DFT results

Compound & Space group & System & Theory & Result \\
\hline
Hf1 S2 Se4 Zr2 & P3m1 & pressurized to 3 GPa & r²SCAN+D3(BJ) & change in volume -7.030 % \\
Ca1 Rb2 Te4 Th1 & P2/m & - & DFT (PBEsol) & volume 38.0 Å³ per atom \\